## wurtzite AlN (space group P6₃mc), Be_{Al}-V_{Al} complex, charge -1, spin 3/2, about Cs symmetry, nucleus: Al with 4 N at 1.87 to 1.89 Å, 5.02 Å from the atom with the most spin
PBEsol on HSE06 geometries results
remark: a state with opposed spins is lower; the ground state is unsure; the isotropic part lacks core polarization
isotropic ²⁷Al hyperfine coupling a: -6.86 MHz
axial ²⁷Al hyperfine coupling b (A∥ = a + 2b): 0.40 MHz

## α-Al₂O₃, Ga_{Al}-Y_{Al} complex, charge -1, spin 1/2, about C1 symmetry, nucleus: Al with 6 O at 1.70 to 2.05 Å, 3.82 Å from the atom with the most spin
PBEsol on HSE06 geometries results
remark: this charge is never the stable one; the isotropic part lacks core polarization
isotropic ²⁷Al hyperfine coupling a: 29.9 MHz
axial ²⁷Al hyperfine coupling b (A∥ = a + 2b): 1.26 MHz

## cubic Y₂O₃, Al_{Y}-Al_{Y} complex, charge +1, spin 1/2, on the Y site with 6 O at a mean 2.28 Å and the Y site with 6 O at a mean 2.28 Å, about C1 symmetry, nucleus: Al with 4 O at 1.82 to 1.88 Å, part of the defect, 3.02 Å from the atom with the most spin
r2SCAN on HSE06 geometries results
remark: a lower, rearranged state exists; the isotropic part lacks core polarization
isotropic ²⁷Al hyperfine coupling a: -5.69 MHz
axial ²⁷Al hyperfine coupling b (A∥ = a + 2b): 0.34 MHz

## diamond cubic Si (space group Fd-3m), Al_{Si}-Au_{Si} complex, charge 0, spin 1, about C3v symmetry, nucleus: Al with 3 Si at 2.43 Å and 1 Au at 2.56 Å, part of the defect, 2.56 Å from the atom with the most spin
HSE results
remark: the ground state is unsure; the isotropic part lacks core polarization
isotropic ²⁷Al hyperfine coupling a: -11.3 MHz
axial ²⁷Al hyperfine coupling b (A∥ = a + 2b): -0.37 MHz

## A-type La₂O₃, Al_{La}-V_{O} complex, charge -1, spin 1/2, on the O site with 4 La at a mean 2.39 Å, about Cs symmetry, nucleus: Al with 3 O at 1.84 to 1.86 Å, part of the defect, 3.93 Å from the atom with the most spin
r2SCAN on HSE06 geometries results
remark: the isotropic part lacks core polarization
isotropic ²⁷Al hyperfine coupling a: 0.07 MHz
axial ²⁷Al hyperfine coupling b (A∥ = a + 2b): 0.63 MHz